Calculated properties

When MnSn2O6 [Pbcn] is calculated with an independent-particle absorption spectrum (r2SCAN, shifted to HSE06's gap), the limiting solar efficiency of a film 50 nm thick is 0.9 % and the calculated height of the onset of absorption above the band gap is 0.09 eV.